Na₄Be₄AsP₃ in Imm2 by DFT-PBEsol → average volume per atom 17.3 Å^3/atom
CdPbSe₂ in Pmc2₁ by DFT (LDA) → mh* (harmonic average over directions) 0.520 m_0
rutile SnO₂ in P4₂/mnm, -1% biaxial strain in the (100) plane by LC-ωPBE → calculated band gap 8.57 eV; vs observed: unstrained SnO2 (rutile, P42/mnm): band gap = 3.6 eV (direct, low temperature)
ScIr₂AuB₂ in Cmmm by optB86b-vdW → mean density of states in a window of roughly ±0.2 eV centred on EF 0.412 states/eV per atom
Al₃Ga₃P₄As₂ in P3m1 by SCAN (remark: doubtful: it includes the strain energy of another functional's geometry) → enthalpy of formation -0.56 eV per atom
Hf₃ZrO₈ in Pm by DFT-PBEsol → effective mass of electrons 0.89 m_0
LaY₃TeSe₃At₄ in Cm by r2SCAN+D3(BJ) (remark: doubtful: the cells may differ in a second way, such as a distortion that only some of them made, so their differences needn't come from the stated change) → Γ-point frequency of the computational cell's topmost phonon branch 215.2 cm⁻¹
Ba₂CaV₂O₈ in R3̄m by r2SCAN+D3(BJ) → enthalpy of formation -3.10 eV per atom